Computed values

compound  space group  system  functional  thermopower at 900 K for a doping level of 1e+18 cm⁻³ [μV K⁻¹]  thermopower at 900 K for a doping level of 1e+19 cm⁻³ [μV K⁻¹]  thermopower at 900 K for a doping level of 1e+20 cm⁻³ [μV K⁻¹]  thermopower at 900 K for a doping level of 1e+21 cm⁻³ [μV K⁻¹]
NaSmSe$_{2}$  R$\bar{3}$m, No. 166  electron transport  HSE06  -662  -464  -270  -107
InAlSnF$_{6}$  Cm, No. 8  electron transport  r²SCAN+SOC  -718  -520  -326  -159